Simulation summary

With WC, we obtain for the (010) surface of Ga2Al3P3Sb2 in Imm2 (10.1 Å film) an ionization potential (IP) of 4.71 eV.